First-principles data

At the r2SCAN+rVV10 level, the reaction HfCl4 → HfCl3* + Cl* at a full inhibitor layer of (dimethylamino)trimethylsilane (bound by SiMe3(NMe2) → SiC3H9* + C2H6N*; 1.2 per nm²), less one molecule per cell, on W(110), with half a layer of O in threefold hollows (2×1) (1.70 nm² cell) shows a q$_{Bader}$ of the reacting W atom at the transition state of 0.55 e, a q$_{Bader}$ of the reacting O atom at the transition state of -1.27 e, a q$_{Bader}$ of the reacting Hf atom at the transition state of 2.51 e and a q$_{Bader}$ of the reacting Cl atom at the transition state of -0.63 e.
At the transition-state theory on r2SCAN+rVV10 level, tetrakis(dimethylamido)hafnium adsorbed on a full inhibitor layer of (dimethylamino)trimethylsilane (bound by SiMe3(NMe2) → SiC5H14N* + ½ H2; 1.9 per nm²) on bare Ir(111) (1.59 nm² cell) (remark: not checked against measurements; with estimated vibrations) shows an E$_{a}$(molecular desorption, 250 °C) in the Arrhenius rate law of 0.78 eV, a log10(A$_{des}$ / s⁻¹) for molecular desorption at 250 °C of 19.1, a log10 of the rate coefficient for molecular desorption in s⁻¹ at 150 °C of 9.8, a log10 of the rate coefficient for molecular desorption in s⁻¹ at 250 °C of 11.6 and a log10 of the rate coefficient for molecular desorption in s⁻¹ at 350 °C of 12.8.
At the transition-state theory on ωB97M-V//r2SCAN+rVV10 level, the reaction Hf(NMe2)4 → HfC8H24N4(H)* (in which the surface's O-H bond parts, with what it took from the surface in brackets; Hf(NMe2)4 = tetrakis(dimethylamido)hafnium) at a full inhibitor layer of 1-octanethiol (bound by OctSH + OH* → C8H17S* + H2O; 4.2 per nm²), less one molecule per cell, on amorphous HfO$_{2}$ with 6.7 OH/nm² (cell footprint 1.19 nm², gas pressure set to 10 Pa) (remark: not checked against measurements; from a constrained structure, not a true saddle; one patch of a glass that a learned potential made; the product can fall back, so it assumes a further step that takes 1 s; the top may be a constrained point on the way into the layer; with estimated vibrations) shows a common logarithm of the net per-site reaction rate in s⁻¹ at 150 °C, competition from other reactions ignored of -0.7, a common logarithm of the net per-site reaction rate in s⁻¹ at 250 °C, competition from other reactions ignored of -3.9 and a common logarithm of the net per-site reaction rate in s⁻¹ at 350 °C, competition from other reactions ignored of -6.6.
According to transition-state theory on optB88-vdW//r2SCAN+rVV10, the reaction C4H3S* + H2 → thiophene + H* at a full inhibitor layer of thiophene (bound by thiophene → C4H3S* + ½ H2; 3.9 per nm²) on bare TiN(100) (1.78 nm² cell, gas at 10 Pa) (remark: r2SCAN+rVV10 missed its lab check on layers' densities and losses; other bonds change too) has a common logarithm of the net per-site reaction rate in s⁻¹ at 150 °C, competition from other reactions ignored of -4.1, a common logarithm of the net per-site reaction rate in s⁻¹ at 250 °C, competition from other reactions ignored of -2.8, a common logarithm of the net per-site reaction rate in s⁻¹ at 350 °C, competition from other reactions ignored of -2.0 and a common logarithm of the net per-site reaction rate in s⁻¹ at 450 °C, competition from other reactions ignored of -1.4.